compound  symmetry  method  volume [Å³/atom]
RbNaMgZnAs$_2$  Pmm2, No. 25  r²SCAN  26
MgZrZn  P4/nmm  PBEsol  19